DFT results

Q: What does PET-OMat-S (machine-learned potential) give for GaAlN2 [I-42d] (-2.25% biaxial strain in the (001) plane, other dimensions held)?
A: The min. optical phonon freq. at Γ (imag. as negative) is 211.4 cm⁻¹.

Q: What does HISS give for HgBe3S2Se2 [Cmm2]?
A: The isotropic aggregate V<sub>S</sub> is 2.860 km s⁻¹ and the θ<sub>D</sub>^el is 360.9 K.

Task: estimate the r²SCAN result for Mg<sub>2</sub>Hg<sub>3</sub>STe<sub>4</sub> [R3m].
Answer: enthalpy of formation -0.5 eV atom⁻¹

Q: What does RS-DDH give for Zn3MoO6 [R3] (+2% biaxial strain in the (0001) plane, other dimensions held)?
A: The calculated smallest direct gap is 3.673 eV.

Task: estimate the HISS result for LiC<sub>2</sub>O<sub>2</sub> [C2/m] (+2% biaxial strain in the (010) plane) (remark: without LO-TO splitting).
Answer: highest-frequency Γ mode without LO–TO splitting 1948 cm⁻¹

Task: estimate the optB88-vdW result for YIn<sub>2</sub>Al [P4/mmm].
Answer: min. optical phonon freq. at Γ (imag. as negative) 80.91 cm⁻¹

Q: What does HISS give for YInGe<sub>2</sub>O<sub>7</sub> [C2]?
A: The calculated VBM–CBM gap is 5.8 eV.

As measured, unstrained ZnO (P63mc) has a band gap of 3.2 eV (bulk).
Task: estimate the r²SCAN result for zinc oxide (+1.8% shear strain between [1-100] and [11-20]).
Answer: calculated smallest direct gap 1.202 eV